DFT results

AM05 run on Co5Ga (C2/m) finished: net spin moment = 1.2 μB per atom
WC run on MgNbPt2 (P4/mmm) (remark: doubtful: it includes the strain energy of another functional's geometry) finished: formation enthalpy = -0.8 eV per atom